{"formula": "loss of one H atom from adsorbed SiH2N(CH3)2 to the surface, forming SiHN(CH3)2* and H*, on Si-terminated MoSi2(112) in the tetragonal phase", "xc": "harmonic transition-state theory on optB88-vdW//rev-vdW-DF2", "remark": "the same calculation in rev-vdW-DF2 missed its lab check on barriers; the surface itself rearranges", "log10 of the backward rate constant in s⁻¹ (300 °C, per site at unit coverages)": 6.6}
{"formula": "hydrogen–vacancy complex (one H in V_O) in amorphous InGaZnO4 quenched at a rate of 270 K ps⁻¹", "case": "charge +1, H coordinated by Zn at 1.65 Å and Ga at 1.80 Å, nearest-neighbour O of H at 2.48 Å", "xc": "DFT (r2SCAN)", "remark": "a learned potential made the glass; this method's wavenumbers just missed their lab check", "highest harmonic wavenumber of H [cm-1]": 1646, "Bader charge of H [e]": -0.46}
{"formula": "gas-phase dissociative electron attachment e⁻ + Ru(cod)(CO)3 → Ru(CO)3⁻ + cod", "case": "cod: 1,5-cyclooctadiene", "xc": "ωB97M-V//ωB97X-D3(BJ)", "remark": "not checked against measurements", "thermochemical threshold energy at 0 K [eV]": 0.92}
{"formula": "p(2×2) asymmetric-dimer reconstruction of clean Si(100)", "case": "surface Si atom (bonded to 3 Si, and to N of the adsorbate; 0.3 Å below the adsorbate-free surface's top heavy atom) beside intact adsorbed trisilylamine, coverage 0.85 × 10¹⁴ cm⁻²", "xc": "r²SCAN ΔSCF on r²SCAN+rVV10 geometries", "remark": "its lab check passed, but had no case like this; at best metastable, as a reacted form is lower", "core-level Si 2p3/2 binding energy (from the vacuum level of the adsorbate-free surface, calibrated to one measured line) [eV]": 105.11, "core-level Si 2p3/2 binding-energy shift (relative to the substrate's own line) [eV]": 0.86, "initial-state part of the Si 2p3/2 shift (relative to the substrate's own line) [eV]": 0.76, "final-state (screening) part of the Si 2p3/2 shift (relative to the substrate's own line) [eV]": 0.10}